[CCSD(T)//ωB97X-D3(BJ)] gas-phase DEA channel ScCl₃(CO) + e⁻ → ScCl₃⁻ + CO (remark: not checked against measurements): thermochemical threshold at 0 K = -1.02 eV
[optB88-vdW//rev-vdW-DF2] the reaction H2* → 2 H* on Si-terminated Mo3Si(110) (remark: the same calculation in rev-vdW-DF2 missed its lab check; the top lies below the separated reactants or products): activation energy from the adsorbed reactant = 0.25 eV, apparent activation energy relative to the gas-phase reactant = -0.07 eV
[PBEsol on HSE06 geometries] alpha-quartz SiO₂ (P3₂21), substitutional Pt on the Si site (PtSi), charge 0, spin 1, about C2 symmetry, nucleus: O with 1 Si at 1.62 Å and 1 Pt at 1.87 Å, 1.87 Å from the atom with the most spin, mean of 2 alike: isotropic ¹⁷O hyperfine constant A_iso = -6.61 MHz, anisotropic part b of the ¹⁷O hyperfine interaction (A∥ = a_iso + 2b) = -17.0 MHz, eQV_zz/h at the ¹⁷O nucleus = -5.73 MHz, net spin within the atom's Voronoi cell = 0.234 electrons
[ωB97M-V//r²SCAN+rVV10] bare (110) surface of rutile TiO₂, etch step *TiBr + HBr(g) → *TiBr-Br + H (on 1 O) (HBr splitting its H-Br bond; once the site has reacted with 1 HBr), 1.15 nm² supercell (remark: not checked against measurements; a barrierless path may exist; a higher saddle may lie on the way; a lower path may exist; sensitive to the slab's thickness; the saddle covers only a later part of the step): Ea from the adsorbed state = 0.32 eV, ETS relative to the separated reactants = -0.04 eV, overall barrier (largest rise from any state to a later one) = 0.32 eV
[LAK on r²SCAN geometries] amorphous Ga-Zn mixed oxide with a molar Ga-to-Zn ratio of 1:5, Zn atom (neighbours O at 1.92, 1.96 and 1.98 Å; nearest metal Zn at 2.64 Å; 2.08 Å from the defect) at an O vacancy (charge +1; the missing O was bonded to 4 Zn; nearest metals Zn at 1.7 Å, Zn at 1.9 Å, Zn at 2.1 Å, Zn at 2.5 Å and Zn at 3.4 Å) (remark: not checked against measurements; a learned potential made the glass; the isotropic part lacks core polarization; this form is never the stable one in HSE06): A_iso(⁶⁷Zn) = 118 MHz, ⁶⁷Zn hyperfine principal value (smallest in magnitude) = 107 MHz, ⁶⁷Zn hyperfine principal value (intermediate in magnitude) = 111 MHz, ⁶⁷Zn HFC tensor principal value of greatest magnitude = 136 MHz
[HSE06 on r²SCAN geometries] amorphous In-Ga oxide (In:Ga = 1:1), H atom (neighbours Ga at 1.61 Å (which has 3 O), In at 2.32 Å (5 O), In at 2.34 Å (4 O); nearest O at 2.71 and 2.82 Å) at an O vacancy holding two H (charge 0; as two H on metals; the missing O was bonded to 2 In and 1 Ga; nearest metals Ga at 1.9 Å, In at 2.1 Å, In at 2.2 Å, Ga at 3.6 Å and In at 3.7 Å) (remark: such values missed their lab check, which had only other elements; a learned potential made the glass): NQCC C_Q for ²H = 0.073 MHz, electric field gradient asymmetry parameter = 0.23
[transition-state theory on r²SCAN+rVV10] amorphous hydrogenated silicon nitride (SiN:H) with 20 atomic percent hydrogen (simulation cell Si₄₄N₆₂H₂₆), reaction Si-H + HF → Si-F + H2 of one molecule with one Si-H bond, at one 1.49 Å Si–H bond selected for a low product energy, attacked Si coordinated by 1 H and 3 N, leaving H by 1 Si (remark: not checked against measurements; the glass is a bond-switching model; no tunnelling or back reaction): log10 of the attempt frequency in s⁻¹ at 25 °C, including the zero-point energy factor = 14.6, log10(k/s⁻¹) at 400 °C, with the molecule already next to the bond = 6.3, log10 of the reaction rate per bond in s⁻¹ at 400 °C, in equilibrium with the gas at 1 bar = -0.3, log10 of the attempt frequency in s⁻¹ at 400 °C, including the zero-point energy factor = 13.9, log10(k/s⁻¹) at 900 °C, with the molecule already next to the bond = 9.3, log10 of the reaction rate per bond in s⁻¹ at 900 °C, in equilibrium with the gas at 1 bar = 2.4
[rev-vdW-DF2] HfI4 adsorbed on bare RuO2(110), coverage 0.85 per nm², intact (remark: the same calculation in r2SCAN+rVV10 missed its lab check; at best metastable, as a reacted form is lower in r2SCAN+rVV10): adsorbate binding energy Eb (more negative = stronger binding) = -3.94 eV
[DD-PBE0 on r²SCAN geometries] atomic Cu incorporated interstitially in a-C:H ([H] = 36 at.%), charge state q = 0, arithmetic mean over cells (remark: not checked against measurements; the glass is a bond-switching model): energy barrier to migrate 10 Å from the most stable site = 1.60 eV
[LAK on r²SCAN geometries] amorphous InGaZnO4, O atom (bonded to 2 In, 1 Ga and 1 Zn; 3.06 Å from the defect) at an O vacancy (charge 0; the missing O was bonded to 1 In, 1 Ga and 2 Zn; nearest metals Ga at 1.5 Å, Zn at 1.7 Å, In at 2.3 Å, Zn at 2.6 Å and Zn at 3.3 Å) (remark: such values missed their lab check; a learned potential made the glass): C_Q(¹⁷O) = 2.57 MHz
[r²SCAN+rVV10] short-circuited SrIrO₃/PbTiO₃/SrIrO₃ (001) capacitor with a tetragonal P4mm film and IrO₂-terminated electrodes, 17 cation planes thick, ending in PbO, cubic perovskite SrIrO3 strained to fit the film, abrupt single-domain model, planes counted from the interface that the polarization points away from (remark: not checked against measurements): out-of-plane polar cation–anion displacement in cation layer 1 = 0.34 Å, out-of-plane polar cation–anion displacement in cation layer 2 = 0.26 Å, out-of-plane polar cation–anion displacement in cation layer 3 = 0.36 Å, out-of-plane polar cation–anion displacement in cation layer 4 = 0.28 Å, out-of-plane polar cation–anion displacement in cation layer 5 = 0.36 Å, out-of-plane polar cation–anion displacement in cation layer 6 = 0.28 Å
[HSE06 on r²SCAN+rVV10 geometries] polar orthorhombic (Pca21) ZrO2 with Ce on 12.5% of the cation sites, with the dopants clustered on neighbouring sites, stress-free, Zr28Ce4O64 cell (remark: not checked against measurements): theoretical band gap (counting any defect levels) = 3.87 eV